| Compound | Space group | System | Theory | Remark | Result |
|---|---|---|---|---|---|
| InGaZnO4 | P2/m | Si on Ga's site next to interstitial F, Ga and Zn ordered in rows, charge +1, spin 1/2, about C1 symmetry, nucleus: Zn with 5 O at 1.95 to 2.17 Å, 2.0 Å from the atom with the most spin | r²SCAN on HSE06 geometries | a lower, rearranged state exists | ⁶⁷Zn electric quadrupole coupling e²qQ/h -22.6 MHz; net unpaired spin inside the atomic Voronoi polyhedron 0.002 electrons |
| isolated system of one neutral phosphorus atom and one neutral calcium atom | - | lowest electronic state found, relative to the separate atoms | scalar-relativistic ωB97M-V | not checked against measurements | pair interaction energy at an interatomic distance of 0.45 Å 946.6 eV; pair interaction energy at an interatomic distance of 0.5 Å 708.7 eV; pair interaction energy at an interatomic distance of 0.6 Å 429.2 eV; pair interaction energy at an interatomic distance of 0.7 Å 282.6 eV; pair interaction energy at an interatomic distance of 0.8 Å 191.9 eV; pair interaction energy at an interatomic distance of 0.9 Å 126.5 eV |
| gaseous Sc(OH)3⁻ | - | doublet, anion of: trihydroxoscandium | ωB97X-D3(BJ) | - | Hirshfeld partial charge on scandium 0.09 e; Hirshfeld charge per hydroxo ligand -0.36 e; unpaired spin population on scandium from Hirshfeld analysis 0.94; spin population of each hydroxido ligand (Hirshfeld) 0.02 |
| monoclinic HfO2 | P21/c | P on O's site, charge 0, spin 1/2, on the O site with 3 Hf at a mean 2.08 Å, about C1 symmetry, nucleus: Hf with 6 O at 2.03 to 2.24 Å and 1 P at 2.75 Å, 2.75 Å from the atom with the most spin | DD-PBE0 on HSE06 geometries | this charge is never the stable one; the isotropic part lacks core polarization | ¹⁷⁷Hf isotropic hyperfine parameter a_iso 23.1 MHz; b(¹⁷⁷Hf) in A∥ = a + 2b 3.02 MHz |